{"compound": "Ti2Cr2AlC3 MAX phase", "method": "PBEsol+DMFT", "highest long-lived on-site d-electron moment in the paramagnetic (PM) phase [μ_B]": 0.629, "largest unscreened (instantaneous) d-shell local moment [μ_B]": 2.005, "quasiparticle mass enhancement": 1.538}
{"compound": "Mn2Fe3Pd3", "space_group": "R-3m", "method": "DFT (PBEsol)", "remark": "not the ground state", "density of states N(E) averaged over approximately EF ± 0.2 eV [states/eV per atom]": 0.856, "spin polarisation in the vicinity of the Fermi level [%]": -33.76, "highest spin magnetic moment among all atomic sites [μ_B]": 3.334}
{"compound": "TaPt", "space_group": "Pm-3m", "method": "HSE06 hybrid DFT", "formation energy per atom [eV/atom]": -0.34}
{"compound": "Sc4PdPtAl2", "space_group": "#25", "method": "r2SCAN-L", "remark": "doubtful: it includes the strain energy of another functional's geometry", "formation energy per atom [eV/atom]": -0.73}
{"compound": "Cr2P", "space_group": "Fm-3m", "method": "DFT-LDA", "remark": "doubtful: it includes the strain energy of another functional's geometry", "formation energy per atom [eV/atom]": -0.02}
{"compound": "BaAu2HfTe4", "space_group": "#23", "method": "HSE06 hybrid DFT", "density [g/cm3]": 7.201, "average nearest-neighbor distance [Å]": 2.762, "unit cell dimension a [Å]": 6.954, "lattice constant b [Å]": 8.953, "c [Å]": 9.038, "mean distance between the tellurium site and the 2 closest atoms [Å]": 2.681}
{"compound": "Au6BBi2", "space_group": "#225", "method": "PET-OMat-S (machine-learned potential)", "c11 [GPa]": 129.0, "c12 [GPa]": 98.29, "c44 [GPa]": -2.25}
{"compound": "ScGeSbSe4", "space_group": "#160", "system": "+1.6% biaxial strain in the (0001) plane", "method": "r2SCAN+rVV10", "out-of-plane strain ε⊥ for the (0001) orientation [%]": -1.722}
{"compound": "VCo3", "space_group": "Pm-3m", "method": "rSCAN", "density of states N(E) averaged over approximately EF ± 0.2 eV [states/eV per atom]": 0.653, "average electron speed at the Fermi level [10⁵ m/s]": 3.123}
{"compound": "ordered SrHf0.5Ti0.5Se3", "space_group": "#99", "system": "at 1 GPa", "method": "SCAN", "density of states N(E) averaged over approximately EF ± 0.2 eV [states/eV per atom]": 0.141}
{"compound": "GaBN2", "space_group": "#115", "system": "+2% uniaxial strain along [110]", "method": "B1WC", "calculated Eg (direct) [eV]": 4.685}
{"compound": "IrPt5", "space_group": "#12", "system": "at 16 GPa", "method": "LDA+SOC", "density of states N(E) averaged over approximately EF ± 0.2 eV [states/eV per atom]": 1.409}